DFT results

TaMn, (110) thin film, about 13 Å thick, with Fe for the outermost Mn / HSE / mean density of states in a window of roughly ±0.2 eV centred on EF 0.351 states/eV per atom
InSnBi in P3m1, (11-20) surface, 3.4 Å film / TM (remark: doubtful) / mean density of states in a window of roughly ±0.2 eV centred on EF 0.527 states/eV per atom
TiTa2Mo6 in P-31m, #162 / BEEF-vdW / mean density of states in a window of roughly ±0.2 eV centred on EF 0.720 states/eV per atom
CaY2Au2CuIn3 in Amm2, #38, (110) face, 7.1 Å film / HSE (remark: doubtful) / mean density of states in a window of roughly ±0.2 eV centred on EF 0.425 states/eV per atom
ZrTaSi in I4/mmm, #139, (001) face, 14.6 Å film / GGA-PBEsol (remark: doubtful) / mean density of states in a window of roughly ±0.2 eV centred on EF 0.617 states/eV per atom
Bi3TeSe3 in P21/m, #11, (010) face, 10.1 Å film / r²SCAN / mean density of states in a window of roughly ±0.2 eV centred on EF 0.278 states/eV per atom
WNi3Zn2 in P4/mmm, #123, (101) face, 10.3 Å film / GGA-PBEsol / mean density of states in a window of roughly ±0.2 eV centred on EF 0.661 states/eV per atom
Co2WSi2 in I4/mmm, #139, (100) face, 7.0 Å film / HSE12s / mean density of states in a window of roughly ±0.2 eV centred on EF 0.374 states/eV per atom
ZrIn3, (100) thin film, about 11 Å thick, with Pb for the outermost In / WC / mean density of states in a window of roughly ±0.2 eV centred on EF 0.515 states/eV per atom
Ti8Ir2Ga in C2/m, #12, (001) face, 11.9 Å film / GGA-PBEsol / mean density of states in a window of roughly ±0.2 eV centred on EF 1.086 states/eV per atom
Nb3WMo2 in Cmmm, #65, (100) face, 9.0 Å film / GGA-PBEsol / mean density of states in a window of roughly ±0.2 eV centred on EF 0.879 states/eV per atom
SrSn4 in Cmcm, #63, (110) face, 13.7 Å film / r²SCAN+SOC / mean density of states in a window of roughly ±0.2 eV centred on EF 0.457 states/eV per atom
TiCoAs in Pnma, #62, (010) face, 3.7 Å film / r²SCAN+rVV10 / mean density of states in a window of roughly ±0.2 eV centred on EF 1.043 states/eV per atom
Mg5AgSn4 in P4/mmm, #123, (110) face, 9.4 Å film / r²SCAN (remark: doubtful) / mean density of states in a window of roughly ±0.2 eV centred on EF 0.373 states/eV per atom
CoFe in Pm-3m, #221 / LDA (VWN) / mean density of states in a window of roughly ±0.2 eV centred on EF 0.887 states/eV per atom / avg. Fermi velocity vF 3.030 10⁵ m/s / spin polarization P close to the Fermi level -69.71 % / largest atomic spin magnetic moment 2.635 Bohr magnetons; vs experiment: ordered moment = 2.8 μB (for Fe, ordered alloy, approximate, neutron diffraction and magnetization)
Ca5ZnPb3 in P63/mcm, (11-20) surface, 9.4 Å film / LDA / mean density of states in a window of roughly ±0.2 eV centred on EF 0.731 states/eV per atom
CaNiRuGe2 in I-4m2, #119, (100) face, 4.0 Å film / optB86b-vdW / mean density of states in a window of roughly ±0.2 eV centred on EF 0.657 states/eV per atom
Sc5Sb4S in I4/mmm / r²SCAN / mean density of states in a window of roughly ±0.2 eV centred on EF 0.263 states/eV per atom
Ru3Pt2Ni in P3m1, #156, (11-20) face, 8.1 Å film / r²SCAN / mean density of states in a window of roughly ±0.2 eV centred on EF 1.421 states/eV per atom
Ta2W5 in R-3m, (0001) surface, 19.3 Å film / rMS-RPBEl / mean density of states in a window of roughly ±0.2 eV centred on EF 0.616 states/eV per atom
W5RuIr4 in P4/mmm, (101) surface, 10.9 Å film / optB88-vdW / mean density of states in a window of roughly ±0.2 eV centred on EF 0.804 states/eV per atom
Zr4Zn3Al in P4/mmm, #123, (110) face, 4.3 Å film / LDA / mean density of states in a window of roughly ±0.2 eV centred on EF 1.362 states/eV per atom
Nb5In in P4/mmm, #123 / r²SCAN+SOC / mean density of states in a window of roughly ±0.2 eV centred on EF 0.759 states/eV per atom
Ti3FeIr2 in P4/mmm, (101) surface, 5.6 Å film / r²SCAN+rVV10 (remark: doubtful) / mean density of states in a window of roughly ±0.2 eV centred on EF 0.562 states/eV per atom
TiNbSe in P4/nmm, sheet, 2 layers / LDA / mean density of states in a window of roughly ±0.2 eV centred on EF 0.604 states/eV per atom
beta-tungsten, (110) face, 15.1 Å film / GGA-PBEsol / mean density of states in a window of roughly ±0.2 eV centred on EF 0.780 states/eV per atom
CoNi2Se4 in C2/m, (001) surface, 15.9 Å film / GGA-PBEsol / mean density of states in a window of roughly ±0.2 eV centred on EF 0.805 states/eV per atom
ScHfAg4 in P4/mmm, #123, (101) face, 13.0 Å film / GGA-PBEsol / mean density of states in a window of roughly ±0.2 eV centred on EF 0.811 states/eV per atom
V5Se2S2 in C2/m, (001) surface, 12.9 Å film / r²SCAN+D3(BJ) / mean density of states in a window of roughly ±0.2 eV centred on EF 0.809 states/eV per atom
Rh3Cu4 in I4/mmm, #139, (110) face, 9.4 Å film / r²SCAN / mean density of states in a window of roughly ±0.2 eV centred on EF 1.251 states/eV per atom
TiAuZn2 in F-43m, #216, (110) face, 6.6 Å film / r²SCAN+SOC / mean density of states in a window of roughly ±0.2 eV centred on EF 0.700 states/eV per atom
YRh2Ga2, (100) film, about 8 Å thick (on the ordered crystal's own axes), with Ge for the outermost Ga / GGA-PBEsol / mean density of states in a window of roughly ±0.2 eV centred on EF 0.650 states/eV per atom